Formula, Symmetry, Theory, V/N [Å3/atom]
CsVN₂, Cmce, r2SCAN meta-GGA, 20.6
Ti₂RuSn, F4̄3m, DFT (PBE), 16.7
BeB₂, F4̄3m, r2SCAN+rVV10, 6.7
Ho₂(BF₄)₃F₃, Pc, HSE06 hybrid DFT, 13.3
NH₄PF₄, C2/m, r2SCAN+D4, 12.0
Sr₂NiH₆, I4/mmm, r2SCAN meta-GGA, 10.8
Na2Ni3O6, C2/m, r2SCAN meta-GGA, 10.3
AgAuO₂, I4₁/amd, r2SCAN+rVV10, 15.5